DFT results

Task: estimate the ωB97M-V/C-PCM//B3LYP-D4 result for the aqueous cleavage of the Ge-Ge bond of GeH(SiH3)2-GeH3 (a cluster model of SiGe) by OH⁻ (3 further explicit waters, etchant at 1 mol/L, direct path with no adduct) (remark: this method missed its lab check; the change with temperature is unreliable; ωB97M-V's barriers for Ge and SiGe are far above those from measured etch rates).
Answer: log10 of the Eyring rate per bond in s⁻¹ (80 °C, 1 mol/L of etchant) -4.2

Task: estimate the r2SCAN-D4/SMD//B3LYP-D4 result for the aqueous Si(NH2)3-N(CH3)2 + F⁻ reaction (Si–N cleavage, SiCN cluster model) (plus 3 explicit H2O, etchant conc. 1 M, proceeding associatively) (remark: this method missed its lab check; the change with temperature is unreliable; ωB97M-V's Si-N barriers are far below those from measured etch rates).
Answer: log10 of the Eyring rate per bond in s⁻¹ (80 °C, 1 mol/L of etchant) 1.5

Task: estimate the PBE0-D3(BJ)/SMD//B3LYP-D4 result for aqueous Si-N acid hydrolysis of SiF3-N(SiH3)2 (SiN cluster model) with H3O⁺ (plus 3 explicit H2O, etchant conc. 1 M, proceeding associatively) (remark: this method missed its lab check; the change with temperature is unreliable; ωB97M-V's Si-N barriers are far below those from measured etch rates).
Answer: log10 of the Eyring rate per bond in s⁻¹ (80 °C, 1 mol/L of etchant) 1.1 and log10 of the Eyring rate per bond in s⁻¹ (160 °C, 1 mol/L of etchant) 1.1

Q: What does ωB97M-V/C-PCM//B3LYP-D4 give for the aqueous cleavage of the Si-N bond of Si(OH)3-NHSiH3 (a cluster model of silicon nitride) by H3PO4 with H3O⁺ (3 further explicit waters, etchant at 1 mol/L, its parts already together, associative path) (remark: this method missed its lab check; the change with temperature is unreliable; ωB97M-V's Si-N barriers are far below those from measured etch rates)?
A: The log10 of the Eyring rate per bond in s⁻¹ (80 °C, 1 mol/L of preassociated etchant) is 6.5 and the log10 of the Eyring rate per bond in s⁻¹ (160 °C, 1 mol/L of preassociated etchant) is 5.7.